Calculated properties

orthorhombic TiWO₅ [Pmn2₁] was studied in SevenNet-l3i5 (machine-learned potential), where its θD from elastic constants equals 439.0 K. Within vdW-DF-cx, rhombohedral ordered Mg₀.₅Hg₀.₅S [R3m] is found to have a θD from elastic constants of 190.4 K. monoclinic lithium tellurite [Cc] was studied in DFT (LDA), where its θD from elastic constants equals 355.1 K. Within rVV10, monoclinic zirconium diselenide [P2₁/c] is found to have a θD from elastic constants of 253.1 K. Within DFT-PBEsol, monoclinic ordered PbSe₀.₂₅S₀.₂₅Te₀.₅ [P2/m] is found to have a θD from elastic constants of 198.4 K. Within DFT-PBEsol, rhombohedral ordered ScGa₀.₅Al₀.₅S₃ [R3] is found to have a θD from elastic constants of 359.8 K. Within GFN1-xTB (tight binding), monoclinic ordered GaP₀.₈As₀.₂ [Cm] is found to have a θD from elastic constants of 356.6 K. Within PET-OMAD-S (machine-learned potential), orthorhombic SnGe₂N₄ [Imma] is found to have a θD from elastic constants of 603.1 K.